First-principles data

Task: estimate the hybrid DFT (HSE06) result for CaGeN (P4/nmm).
Answer: theoretical E_g 0.00 eV

Task: estimate the DFT (r2SCAN) result for ZrFe5Si3 (P2_1/m).
Answer: theoretical E_g 0.00 eV

Task: estimate the hybrid DFT (HSE06) result for K2HgSiTe4 (I-42m).
Answer: theoretical E_g 1.40 eV

Task: estimate the DFT (r2SCAN) result for NiAuSn (P6_3/mmc).
Answer: theoretical E_g 0.00 eV

Task: estimate the r²SCAN+rVV10 result for BaYCuTe3 (Cmcm).
Answer: theoretical E_g 0.76 eV

Task: estimate the hybrid DFT (HSE06) result for ordered Ba1.5Sr0.5NF (Cm).
Answer: theoretical E_g 2.17 eV

Task: estimate the DD-RSH-CAM with spin-orbit coupling result for BeCdSn2As4 (I-4).
Answer: theoretical E_g 0.69 eV

Q: What does DD-r²SCANH with spin-orbit coupling give for Ag4Sb2O5 (Pnna)?
A: The theoretical E_g is 3.20 eV.